{"compound": "Mg14YSc", "space_group": "P4/mmm", "system": "In substituting for Mg (next to 8 Mg), 7.14% In", "method": "DFT-r2SCAN", "electronic DOS in a window of about ±0.4 eV centered on the Fermi energy [states/eV per atom]": 0.474}
{"compound": "strontium titanium ruthenium oxide (Sr₂TiRuO₆)", "space_group": "Fm-3m, cubic", "system": "substitutional La impurity at the Sr site, site fraction 1/8", "method": "DFT-PBEsol", "electronic DOS in a window of about ±0.4 eV centered on the Fermi energy [states/eV per atom]": 0.318, "spin polarisation in the vicinity of the Fermi level [%]": -53.09, "total spin magnetic moment of the cell [Bohr magnetons]": 6.995, "maximum spin magnetic moment on a single atom [Bohr magnetons]": 1.031}
{"compound": "palladium telluride (Pd₂₀Te₇)", "space_group": "R-3, rhombohedral", "method": "r²SCAN+D3(BJ)-ATM", "electronic DOS in a window of about ±0.4 eV centered on the Fermi energy [states/eV per atom]": 0.427}
{"compound": "Ga5AlSn", "space_group": "P4/mmm", "system": "neutral H interstitial, 28-atom cell", "method": "HISS", "electronic DOS in a window of about ±0.4 eV centered on the Fermi energy [states/eV per atom]": 0.300}